[r2SCAN on r2SCAN+rVV10 geometries] bare Si0.5Ge0.5(100), with buckled dimers (p(2×2)), Si atom (in C4H12NSi; bonded to 2 C and N, and to Ge of the surface) of reacted SiMe2(NMe2)2 (split into C4H12NSi (on Ge and Si) and C2H6N (on Si)), coverage 0.82 per nm² (remark: one random arrangement of the alloy; other products may be lower): Bader charge of Si (ground state) = 2.13 e, Bader charge of Si (with the core hole, counting its charge) = 1.28 e, adsorbate's gain of Bader electrons with the core hole (which overstates the charge transfer) = 0.71
[ωB97M-V//ωB97X-D3(BJ)] the gas-phase dissociation Nb(NtBu)F3 → Nb(NtBu)F2 + F (remark: not checked against measurements): bond dissociation energy at 0 K = 6.15 eV
[GGA-PBEsol] (111)-oriented SrTiO3/CaZrO3 perovskite superlattice, 2 and 2 cation planes in turn, stress-free, space group R3, pseudocubic axes a ≤ b ≤ c, single domain at 0 K and fixed strain (remark: the same calculation in r2SCAN+rVV10 missed its lab check; the cell is polar, so this may be a frozen ferroelectric's response; omits the quantum motion that keeps real SrTiO3 non-polar): lowest principal static permittivity = 37.6, middle principal static permittivity = 40.4, highest principal static permittivity = 40.5
[r2SCAN+rVV10] one He atom on free-standing graphene with a Stone-Wales defect (remark: r2SCAN+rVV10 missed its lab check on the few such cases measured): energy relative to the free gas (at the transition state for passing through) = 5.45 eV, adsorption energy (in its physisorption well, negative if bound) = -0.017 eV, barrier to pass through the sheet from its physisorption well = 5.47 eV